* MnCo$_{2}$Pb intermetallic [No. 225], uniaxial strain ∥ [001]: +1.5%, transverse dimensions constant: SevenNet-0 (machine-learned potential) strain energy per atom 1.824 meV/atom, σ (uniaxial, tension positive) 2.685 GPa
* CsInI3 [R-3], +0.75% biaxial strain in the (0001) plane: CHGNet 0.3.0 (machine-learned potential) strain energy per atom 0.137 meV/atom, average in-plane normal stress (+ tensile, − compressive) 0.058 GPa
* InSb$_{2}$Sn [No. 123], (001) biaxial strain, ε = -1%: r²SCAN-L (remark: doubtful) strain energy per atom 3.117 meV/atom
* Zr$_{2}$IrRu$_{3}$ intermetallic [No. 166], (0001) biaxial strain, ε = -0.75%: PBEsol strain energy per atom 2.797 meV/atom, average in-plane normal stress (+ tensile, − compressive) -3.280 GPa
* Ni$_{3}$Al$_{5}$ intermetallic [No. 12], (001) biaxial strain, ε = -3%: PET-OMat-S (machine-learned potential) strain energy per atom 11.36 meV/atom, average in-plane normal stress (+ tensile, − compressive) -4.559 GPa
* Se2S [P1], -1.2% biaxial strain in the (001) plane: r²SCAN+D3(BJ) strain energy per atom 0.676 meV/atom, average in-plane normal stress (+ tensile, − compressive) -0.247 GPa
* TaTiCo$_{3}$Cu intermetallic [No. 160], uniaxial strain ε = +0.8% along [0001]: MACE-MPA-0 (machine-learned potential) strain energy per atom 0.575 meV/atom, σ (uniaxial, tension positive) 1.802 GPa
* AgO$_{5}$Se$_{2}$ [No. 15], (001) biaxial strain, ε = -3%: optPBE-vdW strain energy per atom 5.094 meV/atom, average in-plane normal stress (+ tensile, − compressive) -1.576 GPa